Compound	Space group	Functional	Calculated VBM–CBM gap [eV]
Ga3AsTe3	Cm	r2SCAN+rVV10	0.00